According to DFT-r2SCAN, cubic CIn2La6 (space group Fm-3m) has a density of electronic states g(E) within roughly 0.2 eV on either side of the Fermi level of 0.976 states/eV per atom.